[WC] NbW2Mo in F-43m, (110) surface, 6.7 Å film: calculated band-gap energy = 0.00 eV
[MS1] SnHfSSe₃, neutral Se monovacancy (site 2 of 3) in a sheet, periodic cell with 24 atoms: IP = 5.94 eV
[DFT (PBEsol)] Zn₂Ge₂P₃Sb in C2, monoclinic (remark: doubtful): static dielectric constant κ = 16.6
[r2SCAN meta-GGA] ZnTi₈Sb₂ in C2/m, monoclinic: average volume per atom = 17.6 Å^3/atom
[MACE-MPA-0 (machine-learned potential)] PtMo in P4/mmm, tetragonal, (101) slab, thickness t = 6.8 Å: surface energy = 1.95 J/m2
[GLLB-SC] Mo₃W₂S₆Se₄ in Cm, monoclinic, nanosheet, 1L: conduction-band effective mass = 0.44 m₀
[HISS] Ni₃Pt₂RuCo in Imm2, orthorhombic: calculated band-gap energy = 0.00 eV
[r2SCAN meta-GGA] CaKRbH₄ in I4mm, tetragonal, (100) slab, thickness t = 11.0 Å: calculated band-gap energy = 3.55 eV